Calculated properties

At the r²SCAN+rVV10 level, initially bare cubic TaN(100), after replacing 2.6 N per nm² by 3 Cl each (0.77 nm² cell) (remark: r2SCAN+rVV10's magnetism here may be an artefact; the starting surface has a lower form) shows a nbb,broken per simulation cell of 0.0.

According to r²SCAN+rVV10, bis(ethylcyclopentadienyl)ruthenium adsorbed on a full inhibitor layer of butylphosphonic acid (bound by BuPO3H2 → PC4H10O3* + ½ H2; 5.6 per nm²), less one molecule per cell, on pristine (100) surface of TiN (simulation cell cross-section 1.78 nm²) has a shortest H(molecule)–H(inhibitor) distance of 2.24 angstrom, a Δz of the precursor's Ru from the undisturbed layer's top heavy atom, positive above it of 2.7 angstrom and a net charge of the adsorbed molecule by Bader charge analysis of 0.01 e.

At the PBE0-D3(BJ) level, the gas-phase reaction SiF3(SMe) → SiF3 + SMe (remark: not checked against measurements) shows a DH_298 (bond dissociation enthalpy) of 376.2 kJ mol⁻¹ and an entropy of reaction, ΔS_rxn (T = 298 K, P = 1 bar) of 163 J/(mol K).

According to r²SCAN with HSE06 band edges, S_O in cuprite (copper(I) oxide) (atoms exchanged with reservoirs of the pure elements) (remark: not converged with the cell's size; not checked against measurements) has a defect formation energy E^f for a mid-gap Fermi level of 1.29 eV and a defect charge state q (EF at midgap) of 0.00 e.